First-principles data

Task: estimate the DFT (LDA) result for rhombohedral Fe7CoAlSn [R3m] (compare: mixture).
Answer: computed band gap in LDA 0.00 eV